Calculated properties

Q: What does ωB97M-V/SMD//B3LYP-D4 with 12 explicit outer waters give for aqueous complex formation ([Ni(H$_{2}$O)$_{6}$]^2+ + C$_{4}$H$_{5}$NO$_{4}$^2- = [Ni(C$_{4}$H$_{5}$NO$_{4}$)(H$_{2}$O)$_{3}$] + 3 H$_{2}$O) (ligand, in any protonation state: iminodiacetate) (remark: this method missed its lab check; the method's mean absolute error on like measurements is 1.8 log units; a structure keeps a stray imaginary mode)?
A: The base-10 logarithm of the binding constant K at 25 °C is 13.3 and the standard Gibbs free energy of reaction at 25 °C is -76.1 kJ mol⁻¹.

Task: estimate the ωB97M-V/SMD//B3LYP-D4 with no outer waters result for the formation of [Ni(C$_{7}$H$_{5}$O$_{2}$)(H$_{2}$O)$_{5}$]⁺ from [Ni(H$_{2}$O)$_{6}$]²⁺ and C$_{7}$H$_{5}$O$_{2}$⁻ with release of H$_{2}$O in aqueous solution (ligand, in any protonation state: benzoate) (remark: this method missed its lab check; the method's mean absolute error on like measurements is 8.1 log units).
Answer: base-10 logarithm of the binding constant K at 25 °C 7.9 and standard Gibbs free energy of reaction at 25 °C -44.8 kJ mol⁻¹

Q: What does ωB97M-V/SMD//B3LYP-D4 with 12 explicit outer waters give for the ligand exchange reaction [Hg(H$_{2}$O)$_{6}$]²⁺ + NH$_{2}$OH → [Hg(NH$_{2}$OH)(H$_{2}$O)$_{5}$]²⁺ + H$_{2}$O in water (ligand, in any protonation state: hydroxylamine) (remark: this method missed its lab check; the method's mean absolute error on like measurements is 1.8 log units)?
A: The base-10 logarithm of the binding constant K at 25 °C is 5.7 and the standard Gibbs free energy of reaction at 25 °C is -32.7 kJ mol⁻¹.

Q: What does ωB97M-V/SMD//B3LYP-D4 with 12 explicit outer waters give for the aqueous equilibrium [Y(H2O)8]³⁺ + C4H4O6²⁻ ⇌ [Y(C4H4O6)(H2O)5]⁺ + 3 H2O (ligand, in any protonation state: L-tartrate) (remark: this method missed its lab check; the method's mean absolute error on like measurements is 1.8 log units)?
A: The base-10 logarithm of the binding constant K at 25 °C is 8.7 and the standard Gibbs free energy of reaction at 25 °C is -49.8 kJ mol⁻¹.

Task: estimate the ωB97M-V/C-PCM//B3LYP-D4 with no outer waters result for [V(H$_{2}$O)$_{6}$]³⁺(aq) + F⁻(aq) ⇌ [VF(H$_{2}$O)$_{5}$]²⁺(aq) + H$_{2}$O (remark: the same calculation in ωB97M-V/SMD missed its lab check).
Answer: base-10 logarithm of the binding constant K at 25 °C 31.7

Task: estimate the r2SCAN-D4/SMD//B3LYP-D4 with no outer waters result for the displacement of 2 H$_{2}$O from aqueous [Al(H$_{2}$O)$_{6}$]³⁺ by one C$_{6}$H$_{5}$O$_{3}$⁻ anion to form [Al(C$_{6}$H$_{5}$O$_{3}$)(H$_{2}$O)$_{4}$]²⁺ (ligand, in any protonation state: maltolate) (remark: the same calculation in ωB97M-V/SMD missed its lab check; the method's mean absolute error on like measurements is 8.8 log units).
Answer: base-10 logarithm of the binding constant K at 25 °C 24.0

Q: What does PBE0-D3(BJ)/SMD//B3LYP-D4 with 12 explicit outer waters give for the aqueous equilibrium [CeF6]²⁻ + F⁻ ⇌ [CeF7]³⁻ (remark: the same calculation in ωB97M-V/SMD missed its lab check; the method's mean absolute error on like measurements is 2.2 log units)?
A: The base-10 logarithm of the binding constant K at 25 °C is -1.0.

Q: What does PBE0-D3(BJ)/SMD//B3LYP-D4 with no outer waters give for the substitution of C$_{2}$F$_{3}$O$_{2}$⁻ for H$_{2}$O in aqueous [Al(H$_{2}$O)$_{6}$]³⁺ to form [Al(C$_{2}$F$_{3}$O$_{2}$)(H$_{2}$O)$_{5}$]²⁺ (ligand, in any protonation state: trifluoroacetate) (remark: the same calculation in ωB97M-V/SMD missed its lab check; the method's mean absolute error on like measurements is 8.8 log units)?
A: The base-10 logarithm of the binding constant K at 25 °C is 6.8.

Task: estimate the r2SCAN-D4/SMD//B3LYP-D4 with no outer waters result for [In(C$_{2}$H$_{8}$N$_{2}$)(H$_{2}$O)$_{4}$]3+ + C$_{2}$H$_{8}$N$_{2}$ = [In(C$_{2}$H$_{8}$N$_{2}$)$_{2}$(H$_{2}$O)$_{2}$]3+ + 2 H$_{2}$O (aqueous) (ligand, in any protonation state: ethylenediamine) (remark: the same calculation in ωB97M-V/SMD missed its lab check; the method's mean absolute error on like measurements is 8.8 log units).
Answer: base-10 logarithm of the binding constant K at 25 °C 15.0

Task: estimate the ωB97M-V/SMD//B3LYP-D4 with 12 explicit outer waters result for the displacement of H$_{2}$O from [Au(H$_{2}$O)$_{4}$]³⁺ by C$_{6}$H$_{5}$N$_{3}$ to form [Au(C$_{6}$H$_{5}$N$_{3}$)(H$_{2}$O)$_{3}$]³⁺ in aqueous solution (ligand, in any protonation state: benzotriazole) (remark: this method missed its lab check; the method's mean absolute error on like measurements is 1.8 log units).
Answer: base-10 logarithm of the binding constant K at 25 °C 6.6 and standard Gibbs free energy of reaction at 25 °C -37.9 kJ mol⁻¹

Q: What does LC-ωPBE-D3(BJ)/SMD//B3LYP-D4 with no outer waters give for the displacement of 2 H$_{2}$O from aqueous [Al(H$_{2}$O)$_{6}$]³⁺ by one C$_{5}$H$_{7}$O$_{2}$⁻ anion to form [Al(C$_{5}$H$_{7}$O$_{2}$)(H$_{2}$O)$_{4}$]²⁺ (ligand, in any protonation state: acetylacetonate) (remark: the same calculation in ωB97M-V/SMD missed its lab check; the method's mean absolute error on like measurements is 8.8 log units)?
A: The base-10 logarithm of the binding constant K at 25 °C is 25.1.

Task: estimate the ωB97M-V/C-PCM//B3LYP-D4 with no outer waters result for aqueous complex formation ([Cu(H$_{2}$O)$_{6}$]^2+ + CO$_{3}$^2- = [Cu(CO$_{3}$)(H$_{2}$O)$_{4}$] + 2 H$_{2}$O) (ligand, in any protonation state: carbonate) (remark: the same calculation in ωB97M-V/SMD missed its lab check).
Answer: base-10 logarithm of the binding constant K at 25 °C 33.1

Task: estimate the PBE0-D3(BJ)/SMD//B3LYP-D4 with 12 explicit outer waters result for the aqueous ligand exchange [In(H$_{2}$O)$_{6}$]³⁺ + C$_{4}$H$_{4}$O$_{6}$²⁻ → [In(C$_{4}$H$_{4}$O$_{6}$)(H$_{2}$O)$_{4}$]⁺ + 2 H$_{2}$O (ligand, in any protonation state: L-tartrate) (remark: the same calculation in ωB97M-V/SMD missed its lab check; the method's mean absolute error on like measurements is 2.2 log units).
Answer: base-10 logarithm of the binding constant K at 25 °C 5.2

Q: What does r2SCAN-D4/SMD//B3LYP-D4 with no outer waters give for the reaction of [Au(H$_{2}$O)$_{2}$]⁺ with C$_{2}$H$_{7}$NO in water to give [Au(C$_{2}$H$_{7}$NO)(H$_{2}$O)]⁺ and H$_{2}$O (ligand, in any protonation state: ethanolamine) (remark: the same calculation in ωB97M-V/SMD missed its lab check; the method's mean absolute error on like measurements is 8.8 log units)?
A: The base-10 logarithm of the binding constant K at 25 °C is 15.5.

Task: estimate the ωB97M-V/C-PCM//B3LYP-D4 with no outer waters result for the formation of [Ni(C$_{6}$H$_{4}$N$_{3}$)(H$_{2}$O)$_{5}$]⁺ from [Ni(H$_{2}$O)$_{6}$]²⁺ and C$_{6}$H$_{4}$N$_{3}$⁻ with release of H$_{2}$O in aqueous solution (ligand, in any protonation state: benzotriazole) (remark: the same calculation in ωB97M-V/SMD missed its lab check).
Answer: base-10 logarithm of the binding constant K at 25 °C 10.0

Task: estimate the ωB97M-V/C-PCM//B3LYP-D4 with no outer waters result for the aqueous equilibrium [GeF3]⁻ + F⁻ ⇌ [GeF4]²⁻ (remark: the same calculation in ωB97M-V/SMD missed its lab check).
Answer: base-10 logarithm of the binding constant K at 25 °C -3.9

Q: What does PBE0-D3(BJ)/SMD//B3LYP-D4 with 12 explicit outer waters give for ligand substitution in aqueous medium according to [Cu(H$_{2}$O)$_{4}$]⁺ + HS⁻ → [Cu(HS)(H$_{2}$O)] + 3 H$_{2}$O (ligand, in any protonation state: sulfide) (remark: the same calculation in ωB97M-V/SMD missed its lab check; the method's mean absolute error on like measurements is 2.2 log units)?
A: The base-10 logarithm of the binding constant K at 25 °C is 11.7.

Q: What does LC-ωPBE-D3(BJ)/SMD//B3LYP-D4 with no outer waters give for the aqueous equilibrium [Au(S2O3)(H2O)]⁻ + S2O3²⁻ ⇌ [Au(S2O3)2]³⁻ + H2O (ligand, in any protonation state: thiosulfate) (remark: the same calculation in ωB97M-V/SMD missed its lab check; the method's mean absolute error on like measurements is 8.8 log units)?
A: The base-10 logarithm of the binding constant K at 25 °C is 18.5.

Q: What does PBE0-D3(BJ)/SMD//B3LYP-D4 with 12 explicit outer waters give for aqueous complex formation ([Sn(H$_{2}$O)$_{5}$]^2+ + C$_{2}$H$_{4}$NO$_{2}$^- = [Sn(C$_{2}$H$_{4}$NO$_{2}$)(H$_{2}$O)$_{2}$]^+ + 3 H$_{2}$O) (ligand, in any protonation state: glycinate) (remark: the same calculation in ωB97M-V/SMD missed its lab check; the method's mean absolute error on like measurements is 2.2 log units)?
A: The base-10 logarithm of the binding constant K at 25 °C is 6.5.

Q: What does PBE0-D3(BJ)/SMD//B3LYP-D4 with no outer waters give for the displacement of 2 H$_{2}$O from aqueous [Sc(H$_{2}$O)$_{7}$]³⁺ by one H$_{2}$PO$_{4}$⁻ anion to form [Sc(H$_{2}$PO$_{4}$)(H$_{2}$O)$_{5}$]²⁺ (ligand, in any protonation state: phosphate) (remark: the same calculation in ωB97M-V/SMD missed its lab check; the method's mean absolute error on like measurements is 8.8 log units)?
A: The base-10 logarithm of the binding constant K at 25 °C is 12.9.

Q: What does LC-ωPBE-D3(BJ)/SMD//B3LYP-D4 with no outer waters give for the aqueous equilibrium [Pb(H2O)6]²⁺ + C2H7NO ⇌ [Pb(C2H7NO)(H2O)4]²⁺ + 2 H2O (ligand, in any protonation state: ethanolamine) (remark: the same calculation in ωB97M-V/SMD missed its lab check; the method's mean absolute error on like measurements is 8.8 log units)?
A: The base-10 logarithm of the binding constant K at 25 °C is 6.8.

Task: estimate the ωB97M-V/SMD//B3LYP-D4 with no outer waters result for the ligand-exchange reaction [Cu(NH$_{2}$OH)(H$_{2}$O)$_{3}$]⁺ + NH$_{2}$OH → [Cu(NH$_{2}$OH)$_{2}$(H$_{2}$O)]⁺ + 2 H$_{2}$O in aqueous solution (ligand, in any protonation state: hydroxylamine) (remark: this method missed its lab check; the method's mean absolute error on like measurements is 8.1 log units).
Answer: base-10 logarithm of the binding constant K at 25 °C 4.7 and standard Gibbs free energy of reaction at 25 °C -26.8 kJ mol⁻¹

Q: What does PBE0-D3(BJ)/SMD//B3LYP-D4 with no outer waters give for the aqueous ligand exchange [In(H$_{2}$O)$_{6}$]³⁺ + C$_{4}$H$_{5}$NO$_{4}$²⁻ → [In(C$_{4}$H$_{5}$NO$_{4}$)(H$_{2}$O)$_{4}$]⁺ + 2 H$_{2}$O (ligand, in any protonation state: iminodiacetate) (remark: the same calculation in ωB97M-V/SMD missed its lab check; the method's mean absolute error on like measurements is 8.8 log units)?
A: The base-10 logarithm of the binding constant K at 25 °C is 28.5.

Q: What does DLPNO-CCSD(T)/CBS//B3LYP-D4 plus ωB97M-V/SMD solvation with no outer waters give for the displacement of 2 H$_{2}$O from aqueous [In(H$_{2}$O)$_{6}$]³⁺ by one C$_{5}$H$_{7}$O$_{2}$⁻ anion to form [In(C$_{5}$H$_{7}$O$_{2}$)(H$_{2}$O)$_{4}$]²⁺ (ligand, in any protonation state: acetylacetonate) (remark: the same calculation in ωB97M-V/SMD missed its lab check; the method's mean absolute error on like measurements is 9.5 log units; a structure keeps a stray imaginary mode)?
A: The base-10 logarithm of the binding constant K at 25 °C is 21.4.

Task: estimate the r2SCAN-D4/SMD//B3LYP-D4 with no outer waters result for the aqueous equilibrium [RuF5(H2O)]⁻ + F⁻ ⇌ [RuF6]²⁻ + H2O (remark: the same calculation in ωB97M-V/SMD missed its lab check; the method's mean absolute error on like measurements is 8.8 log units).
Answer: base-10 logarithm of the binding constant K at 25 °C 14.3

Task: estimate the r2SCAN-D4/SMD//B3LYP-D4 with 12 explicit outer waters result for the ligand exchange reaction [Pt(NH$_{3}$)(H$_{2}$O)$_{3}$]²⁺ + NH$_{3}$ → [Pt(NH$_{3}$)$_{2}$(H$_{2}$O)$_{2}$]²⁺ + H$_{2}$O in water (remark: the same calculation in ωB97M-V/SMD missed its lab check; the method's mean absolute error on like measurements is 1.9 log units).
Answer: base-10 logarithm of the binding constant K at 25 °C 10.1

Q: What does PBE0-D3(BJ)/SMD//B3LYP-D4 with 12 explicit outer waters give for the ligand exchange reaction [Pd(NH$_{2}$OH)(H$_{2}$O)$_{3}$]²⁺ + NH$_{2}$OH → [Pd(NH$_{2}$OH)$_{2}$(H$_{2}$O)$_{2}$]²⁺ + H$_{2}$O in water (ligand, in any protonation state: hydroxylamine) (remark: the same calculation in ωB97M-V/SMD missed its lab check; the method's mean absolute error on like measurements is 2.2 log units; a structure keeps a stray imaginary mode)?
A: The base-10 logarithm of the binding constant K at 25 °C is 10.7.

Task: estimate the ωB97M-V/SMD//B3LYP-D4 with no outer waters result for the aqueous equilibrium [Ga(H2O)6]³⁺ + C3H6NO2⁻ ⇌ [Ga(C3H7NO2)(OH)(H2O)4]²⁺ + H2O (ligand, in any protonation state: β-alaninate) (remark: this method missed its lab check; the method's mean absolute error on like measurements is 8.1 log units).
Answer: base-10 logarithm of the binding constant K at 25 °C 22.5 and standard Gibbs free energy of reaction at 25 °C -128.4 kJ mol⁻¹

Task: estimate the ωB97M-V/SMD//B3LYP-D4 with no outer waters result for [Ru(HO$_{2}$)$_{2}$(H$_{2}$O)$_{4}$]⁺(aq) + HO$_{2}$⁻(aq) ⇌ [Ru(HO$_{2}$)$_{3}$(H$_{2}$O)$_{3}$](aq) + H$_{2}$O (ligand, in any protonation state: peroxide) (remark: this method missed its lab check; the method's mean absolute error on like measurements is 8.1 log units).
Answer: base-10 logarithm of the binding constant K at 25 °C 15.1 and standard Gibbs free energy of reaction at 25 °C -86.4 kJ mol⁻¹

Task: estimate the LC-ωPBE-D3(BJ)/SMD//B3LYP-D4 with no outer waters result for [In(H$_{2}$O)$_{6}$]3+ + C$_{6}$H$_{15}$NO$_{3}$ = [In(C$_{6}$H$_{15}$NO$_{3}$)(H$_{2}$O)$_{3}$]3+ + 3 H$_{2}$O (aqueous) (ligand, in any protonation state: triethanolamine) (remark: the same calculation in ωB97M-V/SMD missed its lab check; the method's mean absolute error on like measurements is 8.8 log units).
Answer: base-10 logarithm of the binding constant K at 25 °C 14.9

Task: estimate the r2SCAN-D4/SMD//B3LYP-D4 with no outer waters result for complex formation in water (S$_{2}$O$_{3}$²⁻ + [Ru(H$_{2}$O)$_{6}$]³⁺ ⇌ [Ru(S$_{2}$O$_{3}$)(H$_{2}$O)$_{5}$]⁺ + H$_{2}$O) (ligand, in any protonation state: thiosulfate) (remark: the same calculation in ωB97M-V/SMD missed its lab check; the method's mean absolute error on like measurements is 8.8 log units).
Answer: base-10 logarithm of the binding constant K at 25 °C 34.3

Q: What does PBE0-D3(BJ)/SMD//B3LYP-D4 with no outer waters give for the ligand exchange reaction [Co(NH$_{3}$)(H$_{2}$O)$_{5}$]²⁺ + NH$_{3}$ → [Co(NH$_{3}$)$_{2}$(H$_{2}$O)$_{4}$]²⁺ + H$_{2}$O in water (remark: the same calculation in ωB97M-V/SMD missed its lab check; the method's mean absolute error on like measurements is 8.8 log units)?
A: The base-10 logarithm of the binding constant K at 25 °C is 4.5.